Calculated properties

With r2SCAN, we obtain for TiGaSb (P4/nmm) a Ti-site μ$_{spin}$ magnitude (incl. SOC) of 0.41 μB and a total spin mag. moment incl. SO coupling of 0.58 μB per formula unit.
With r2SCAN, we obtain for UPb (#141) a U-site μ$_{spin}$ magnitude (incl. SOC) of 2.63 μB.
Calculations on SrCoTeO$_5$ (#15) with r2SCAN+U yield a Co-site μ$_{spin}$ magnitude (incl. SOC) of 2.48 μB.
With r2SCAN+U, we obtain for Pu$_2$TiF$_8$ (#12) a Pu-site μ$_{spin}$ magnitude (incl. SOC) of 4.37 μB and a Ti-site μ$_{spin}$ magnitude (incl. SOC) of 1.10 μB.